First-principles data

r²SCAN+rVV10 predicts that Al2ZrS5 [I-4m2] has a formation energy per atom of -1.4 eV atom⁻¹.
DFT (r2SCAN) gives MgZnGeO3 [P-1] a formation energy per atom of -1.9 eV atom⁻¹.
r²SCAN+rVV10 gives MoNi3As3 [C2/m] a theoretical density of 8.45 g/cm^3, a formation energy with respect to competing phases of 104 meV per atom, a cohesive energy per atom of 4.49 eV atom⁻¹ and a DOS at E_F of 0.53 per eV per atom.
r²SCANh predicts that RbInSiO4 [R-3] has a theoretical VBM–CBM gap of 4.3 eV.
r²SCAN+rVV10 predicts that AuRuF7 [P21/c] has a theoretical density of 5.57 g/cm^3, a formation energy with respect to competing phases of 16 meV per atom and a cohesive energy per atom of 3.49 eV atom⁻¹.
DFT (r2SCAN) predicts that TiMoFe4 [F-43m] has a maximum local magnetic moment of 2.55 Bohr magnetons, a saturation magnetic polarisation J_s of 1.40 T, a magnitude of the spin polarization at the Fermi level of 44 % and a ferromagnetic stabilization energy relative to the lowest competing magnetic order of 24 meV per magnetic atom.
DFT (r2SCAN) gives lithia [Fddd] a magnetic moment per atom of 0.0 μ_B/atom.
r²SCAN+rVV10 gives C8HS [P1] a formation energy per atom of 0.0 eV atom⁻¹.
hybrid DFT (HSE06) gives Cs5Ge2TeS6 [P21/c] a theoretical VBM–CBM gap of 2.2 eV.
hybrid DFT (HSE06) gives Hf3V2O8 [P2/c] a maximum local magnetic moment of 2.10 Bohr magnetons, a saturation magnetic polarisation J_s of 0.00 T and a ferromagnetic stabilization energy relative to the lowest competing magnetic order of -300 meV per magnetic atom.
DFT (r2SCAN) predicts that Sr3NiPt5 [Imma] (non-spin-polarized) has a theoretical density of 10.42 g/cm^3, a cohesive energy per atom of 5.00 eV atom⁻¹ and a DOS at E_F of 0.307 per eV per atom.
r²SCAN+U predicts that MnScTiO5 [Cc] has a theoretical density of 4.25 g/cm^3 and a formation energy with respect to competing phases of 57 meV per atom.